r2SCAN meta-GGA run on tetragonal Ca2 Ga1 Rh4 Sn3 [P-4m2] finished: real part of the dielectric function at 633 nm = -7.4, optical dielectric constant (imaginary part, 633 nm) = 14